When Cu2Ba2O3 (No. 12) is calculated with MACE-MPA-0+D3(BJ) (machine-learned potential), the bulk modulus is 45 GPa.
When AlCsSeS (No. 40) (under uniaxial strain of -0.5% in the [001] direction) is calculated with MS2, the volume is 36.4 Å³/atom.